First-principles data

reaction Ni(Me-amd)2* → Ni(Me-amd)* + Me-amd* on Ni/Si-terminated NiSi(111), Me-amd: N,N'-dimethylacetamidinate | optB88-vdW//rev-vdW-DF2 (remark: this method puts whole depositions too far uphill) | reaction energy E_rxn, non-interacting separate adsorbates: -1.16 eV
Ru(0001) (clean surface), reaction CHO2* + H2O → HCOOH + OH* at a full inhibitor layer of HCOOH (bound by HCOOH → CHO2* + ½ H2; 7.6 per nm²), 1.57 nm² supercell | RPBE//r²SCAN+rVV10 (remark: r2SCAN+rVV10 missed its lab check on layers' densities and losses; other bonds change too) | final-state energy with products adsorbed, relative to reactants at infinite separation: 0.76 eV | net reaction energy with reactants and products at infinite separation: 0.01 eV | by-product desorption energy: -0.75 eV
clean (111) surface of Rh, reaction Co(C5H5)(CO)* → Co(C5H5)* + CO* (further dissociation; following CoCp(CO)2 → Co(C5H5)(CO)* + CO*; the grafted Co is bonded to three Rh of the surface), 0.99 nm² surface cell | rev-vdW-DF2//r²SCAN+rVV10 (remark: not checked against measurements; its electronic state is in doubt; r2SCAN+rVV10's magnetism here may be an artefact) | reaction energy, E(products) − E(reactants): -0.11 eV | reaction energy to the product at the most stable site found: -0.24 eV
amorphous InGaZnO4 with a surface OH concentration of 6.9 per nm², reaction O-H* + O-SiCl3* → (O)2SiCl2* + HCl (later ligand exchange; following O-H* + SiCl4 → O-SiCl3* + HCl; the grafted Si is bonded to one O of the surface), 1.16 nm² surface cell | RPBE//r²SCAN+rVV10 (remark: not checked against measurements; may be largely strain; one patch of a glass that a learned potential made) | E_rxn to fully separated products: 0.08 eV | ΔE_rxn (adsorbed products, before desorption): -0.04 eV | product desorption energy: 0.12 eV
formation of C2* and adsorbed atomic carbon from CCC* on Al-terminated gamma-TiAl(110) | optB88-vdW//rev-vdW-DF2 (remark: not checked against measurements) | reaction energy E_rxn, non-interacting separate adsorbates: 0.29 eV
fragmentation of adsorbed AlH(CH3)2F into AlH(CH3)F and CH3 adspecies on Al-terminated RuAl(100) | optB88-vdW//rev-vdW-DF2 (remark: this method puts whole depositions too far uphill) | reaction energy E_rxn, non-interacting separate adsorbates: -0.08 eV
β-Si3N4(0001) with 6.0 NH2 and 6.0 NH per nm², etch step (*N)2(*NH)Si(NH2) + HF(g) + HF(g) → (*N)2(*NH)SiF + HF(g) + NH3(g) (HF replacing NH2, with a second HF as the proton's relay), 1.50 nm² cell | ωB97M-V//r²SCAN+rVV10 with a CCSD(T) cluster correction (remark: not checked against measurements) | reaction energy ΔE = E(separated products) − E(separated reactants): -0.99 eV | reaction energy before product desorption, relative to the separated reactants: -1.71 eV | energy required to desorb both product molecules into the gas phase: 0.73 eV
Mo(110) (clean surface), reaction SiMe3(OMe) → C4H11OSi* + H* (by C-H scission; SiMe3(OMe) = methoxytrimethylsilane), 1.12 nm² supercell | r²SCAN+rVV10 (remark: not checked against measurements) | final-state energy with products adsorbed, relative to reactants at infinite separation: -2.06 eV
bilayer-stepped 4H-SiC(0001), otherwise H-saturated, reaction CH3* + H* → CH2* + H2(g) (elimination from an adsorbed fragment; the group's H leaves with the other site's H, and its C atom bonds to that site) at an atom of a step's edge and a top atom bonded to it (C-CH3 and Si-H), 2.62 nm² surface cell | ωB97M-V//r²SCAN+rVV10 (remark: not checked against measurements) | E_rxn to fully separated products: 2.44 eV | ΔE_rxn (adsorbed products, before desorption): 2.39 eV | product desorption energy: 0.06 eV
SiFCH3(a) → SiCH3(a) + F(a) on the W(110) facet | optB88-vdW//rev-vdW-DF2 (remark: not checked against measurements) | reaction energy E_rxn, non-interacting separate adsorbates: -0.47 eV
OH-terminated amorphous Ta2O5 (4.7 OH nm⁻²), reaction O-H* + HfCp2Me2 → O-Hf(C5H5)2Me* + CH4 (HfCp2Me2 = bis(cyclopentadienyl)dimethylhafnium), 1.27 nm² supercell | r²SCAN+rVV10 (remark: not checked against measurements; one patch of a glass that a learned potential made; the slab has a lower form) | final-state energy with products adsorbed, relative to reactants at infinite separation: -3.18 eV | net reaction energy with reactants and products at infinite separation: -2.94 eV | by-product desorption energy: 0.24 eV
H-terminated Si(100)-(2×1), one H per surface dimer atom, reaction Si-H* + Mo(MeCp)(CO)2(NO) → Si-Mo(CO)2(NO)* + MeCpH (Mo(MeCp)(CO)2(NO) = dicarbonyl(methylcyclopentadienyl)(nitrosyl)molybdenum), 1.18 nm² supercell | optB88-vdW//r²SCAN+rVV10 (remark: not checked against measurements) | final-state energy with products adsorbed, relative to reactants at infinite separation: 0.68 eV | net reaction energy with reactants and products at infinite separation: 1.57 eV | by-product desorption energy: 0.89 eV
amorphous SiO2 with 4.1 OH per nm², reaction O-H* + RuO4 → O-RuO3(OH)* at a full inhibitor layer of trimethoxy(propyl)silane (bound by Si(nPr)(OMe)3 + H* → SiC5H13O2* + CH4O; 2.8 per nm²), 1.45 nm² cell | r²SCAN+rVV10 (remark: not checked against measurements; one patch of a glass that a learned potential made; the slab has a lower form) | final-state energy with products adsorbed, relative to reactants at infinite separation: 1.23 eV
HCl* → Cl* + H* on hexagonal MoSi2(10-11) (Si-terminated) | r²SCAN+rVV10//rev-vdW-DF2 (remark: not checked against measurements) | reaction energy E_rxn, non-interacting separate adsorbates: -1.76 eV
bare (100) face of TiN, reaction [C6H5N]H* + MoF6 → [C6H5N]MoF5* + HF at a full inhibitor layer of aniline (bound by aniline → C6H6N* + ½ H2; 4.5 per nm²), 1.78 nm² supercell | optB88-vdW//r²SCAN+rVV10 (remark: not checked against measurements) | final-state energy with products adsorbed, relative to reactants at infinite separation: 0.04 eV | net reaction energy with reactants and products at infinite separation: -0.32 eV
CH3CH(CH2)OH(a) → CH2CH(CH2)OH(a) + H(a) on the Ir(111) facet | r²SCAN+rVV10//rev-vdW-DF2 (remark: not checked against measurements) | reaction energy E_rxn, non-interacting separate adsorbates: -0.45 eV
decomposition of chemisorbed or physisorbed Al(C2H5)2Cl to surface-bound Al(C2H5)2 and Cl on Al/Sc-terminated Al3Sc(111) | RPBE//rev-vdW-DF2 (remark: this method puts whole depositions too far uphill) | reaction energy E_rxn, non-interacting separate adsorbates: -0.09 eV
fluorinated α-Al2O3(0001) with 15.3×10¹⁴ F/cm², ligand transfer F* + SiCl4 → Cl* + SiFCl3, which hands Cl to a top Al atom (originally bonded to 3 O and 3 F; already with 1 Cl in place of as many F), 1.37 nm² surface cell | r²SCAN+rVV10 (remark: not checked against measurements; a surface atom is also pulled from its site) | reaction energy before product desorption, relative to the separated reactants: 1.57 eV
Ta(CH3)3Cl2 + Al(CH3)3 → Al(CH3)3Cl + Ta(CH3)3Cl reaction with all species adsorbed on Al-terminated Al3Ta(110) | r²SCAN+rVV10//rev-vdW-DF2 (remark: this method puts whole depositions too far uphill; an adsorbed state has a lower form, perhaps behind a barrier) | reaction energy E_rxn, non-interacting separate adsorbates: -1.29 eV
Co(0001) (clean surface), reaction Hf(NMe2)4 → C8H23HfN4* + H* (by C-H scission; Hf(NMe2)4 = tetrakis(dimethylamido)hafnium) at a full inhibitor layer of aniline (bound by aniline → C6H6N* + ½ H2; 2.0 per nm²), less one molecule per cell,, 1.47 nm² supercell | rev-vdW-DF2//r²SCAN+rVV10 (remark: not checked against measurements; no path to this product was searched) | final-state energy with products adsorbed, relative to reactants at infinite separation: -1.39 eV
decomposition of Si3H8* to SiH3SiH2SiH2* and H* on the Sc/Si-terminated (010) surface of ScSi indexed with c < a < b | r²SCAN+rVV10//rev-vdW-DF2 (remark: not checked against measurements; the program warned about an electronic state) | reaction energy E_rxn, non-interacting separate adsorbates: -0.28 eV
hydroxylated m-ZrO2(-111) with 4.5 bridging OH/nm², reaction [C2H5O]* + HfCl4 → Cl* + [C2H5O]HfCl3 at a full inhibitor layer of ethanol (bound by EtOH + OH* → C2H5O* + H2O; 4.5 per nm²), less one molecule per cell,, 1.33 nm² supercell | optB88-vdW//r²SCAN+rVV10 (remark: not checked against measurements) | net reaction energy with reactants and products at infinite separation: -0.10 eV
reaction Al(C2H5)2(Cp)* → Al(C2H5)2* + (Cp)* on Al-terminated Al3Ti(110) | rev-vdW-DF2 (remark: this method puts whole depositions too far uphill) | reaction energy E_rxn, non-interacting separate adsorbates: -0.44 eV
elementary step SiHF2* → SiHF* + F* on the Si-terminated (011) surface of MnP-type RhSi (axes b < a < c) | RPBE//rev-vdW-DF2 (remark: not checked against measurements) | reaction energy E_rxn, non-interacting separate adsorbates: -0.19 eV